First-principles data

Formula & Space group & Theory & Result & experiment \\
\hline
trigonal SrSi$_2$ & No. 164 & r2SCAN, harmonic & r2SCAN frequency of the lowest optical mode at Γ (negative values denote imaginary frequencies) 153 cm^-1; r2SCAN maximum zone-center phonon frequency without the nonanalytic correction 420 cm^-1; minimum r2SCAN phonon frequency at cell-doubling zone-boundary points (negative if imaginary) 80 cm^-1; max. imag. phonon freq. (r2SCAN, listed as negative, 0 if none) 0 cm^-1; maximum phonon frequency (r2SCAN) 420 cm^-1; mean phonon wavenumber at the r²SCAN level 217 cm^-1 & - \\
trigonal Ni$_3$Cl$_8$ & No. 164 & r²SCAN & largest atom-resolved magnetic moment 1.72 Bohr magnetons; magnetization 0.00 T & - \\
tetragonal Ti$_4$CaO$_9$ & No. 75 & r²SCAN & E$_{form}$ -3.17 eV/atom & - \\
cubic MgSO$_3$ & No. 215 & GGA-PBE & E$_{form}$ -1.83 eV/atom & MgSO3 (phase not stated): formation enthalpy = -1007.8 kJ/mol, or -2.089 eV/atom (298 K) \\
rhombohedral Cr$_2$Ti & No. 166 & r²SCAN & ρ$_{calc}$ 6.35 g/cm^3; decomposition energy (negative if stable) 95 meV per atom; cohesive energy E$_c$ 3.79 eV/atom; density of states at the Fermi energy 0.53 per eV per atom & - \\
tetragonal Ni$_3$Si & No. 82 & r²SCAN & total magnetic moment per atom 0.00 μ_B/atom & - \\
Rb3CuC4 & P63/mmc & DD-r2SCANH with spin-orbit coupling & computed energy gap 5.24 eV & - \\
CaLu2Se4 & Fd-3m & HSE & computed energy gap 3.17 eV & - \\
cubic SnCaF$_6$ & No. 225 & r²SCAN & ρ$_{calc}$ 3.03 g/cm^3; decomposition energy (negative if stable) -88 meV per atom; cohesive energy E$_c$ 4.65 eV/atom & - \\
orthorhombic V$_2$KF$_7$ & No. 74 & r2SCAN+U+rVV10 & E$_{form}$ -3.19 eV/atom & - \\
GdAu2Al & Fm-3m & r²SCAN & largest atom-resolved magnetic moment 7.07 Bohr magnetons; magnetization 0.00 T; absolute spin polarisation at the Fermi level 0.0 %; magnetic energy difference ΔE = E$_{other}$ − E$_{FM}$ (lowest-energy other order) -3 meV per magnetic atom & - \\
hexagonal Mg$_2$CaLi$_3$N$_3$ & No. 194 & HSE & computed E$_g$^dir 3.31 eV & - \\
orthorhombic NiHoGe$_3$ & No. 65 & r²SCAN & cell volume per atom 17.6 A^3/atom & - \\
rhombohedral Au$_4$Zr$_8$C$_3$ & No. 166 & r²SCAN & total magnetic moment per atom 0.00 μ_B/atom & - \\
monoclinic AcBC$_2$N$_2$ & No. 15 & GGA-PBEsol & total magnetic moment per atom 0.00 μ_B/atom & - \\
orthorhombic NbLiB$_2$H & No. 59 & r²SCAN & B$_0$ 101 GPa & - \\